Compound  Space group  System  Method  Remark  Result
Tm₃Bi₁₃O₂₄  P1, no. 1  -  PET-OMat corrected by r2SCAN, by classical dynamics  -  log10 of the O tracer diffusion coefficient (or its upper bound) at 1200 K with 2% O vacancies, from MD with a DFT-corrected potential -5.38 cm²/s; logarithm of the oxygen ion conductivity (or its upper limit) at 1200 K with 2% vacancies on the oxygen sublattice -0.05 log₁₀ of S/cm
Bi₂Mg₆O₉  P1̄, no. 2  element: O, temperature: 1200, vacancies: 2  PET-MAD corrected by r2SCAN, by classical dynamics  -  log10 of the O tracer diffusion coefficient (or its upper bound) at 1200 K with 2% O vacancies, from MD with a DFT-corrected potential -5.89 cm²/s; log10 partial ionic conductivity of oxygen at 1200 K with 2% of O sites unoccupied (DFT-corrected force-field MD, value or upper bound) -0.28 S/cm; Ea for O diffusion (2% O-site vacancies, DFT-corrected MLIP-MD) 0.52 eV
Ba₂Fe₂O₅ (dibarium ferrite)  Imma, no. 74  element: O, temperature: 1200, vacancies: 2  PET-OMat corrected by r2SCAN+U, by classical dynamics  -  log10 of the O tracer diffusion coefficient (or its upper bound) at 1200 K with 2% O vacancies, from MD with a DFT-corrected potential -5.60 cm²/s; logarithm of the oxygen ion conductivity (or its upper limit) at 1200 K with 2% vacancies on the oxygen sublattice 0.00 log₁₀ of S/cm; Ea for O diffusion (2% O-site vacancies, DFT-corrected MLIP-MD) 0.46 eV
La₄Zn₃O₉  Pnma, no. 62  element: O, temperature: 1200, vacancies: 2  PET-MAD corrected by r2SCAN+U, by classical dynamics  -  log10 of the O tracer diffusion coefficient (or its upper bound) at 1200 K with 2% O vacancies, from MD with a DFT-corrected potential -6.46 cm²/s; logarithm of the oxygen ion conductivity (or its upper limit) at 1200 K with 2% vacancies on the oxygen sublattice -0.52 log₁₀ of S/cm
Ba₂CO₄  Pnma, no. 62  element: O, temperature: 1200, vacancies: 2  PET-MAD corrected by r2SCAN, by classical dynamics  an upper limit, from simulated cells that differ widely  log10 of the O tracer diffusion coefficient (or its upper bound) at 1200 K with 2% O vacancies, from MD with a DFT-corrected potential -7.94 cm²/s
ZnIn₂TiO₆  Pmmn, no. 59  element: O, temperature: 1200, vacancies: 2  PET-MAD corrected by r2SCAN, by classical dynamics  an upper limit  log10 of the O tracer diffusion coefficient (or its upper bound) at 1200 K with 2% O vacancies, from MD with a DFT-corrected potential -8.56 cm²/s; logarithm of the oxygen ion conductivity (or its upper limit) at 1200 K with 2% vacancies on the oxygen sublattice -3.03 log₁₀ of S/cm
Bi₄Ru₆O₁₉  P1, no. 1  -  PET-OMat corrected by r2SCAN, by classical dynamics  -  log10 of the O tracer diffusion coefficient (or its upper bound) at 1200 K with 2% O vacancies, from MD with a DFT-corrected potential -7.59 cm²/s; logarithm of the oxygen ion conductivity (or its upper limit) at 1200 K with 2% vacancies on the oxygen sublattice -1.91 log₁₀ of S/cm
Bi2Mg8O11  P21  element: O, temperature: 1200, vacancies: 2  PET-MAD corrected by r2SCAN+U, by classical dynamics  -  log10 of the O tracer diffusion coefficient (or its upper bound) at 1200 K with 2% O vacancies, from MD with a DFT-corrected potential -5.82 cm²/s; logarithm of the oxygen ion conductivity (or its upper limit) at 1200 K with 2% vacancies on the oxygen sublattice -0.19 log₁₀ of S/cm; Ea for O diffusion (2% O-site vacancies, DFT-corrected MLIP-MD) 0.53 eV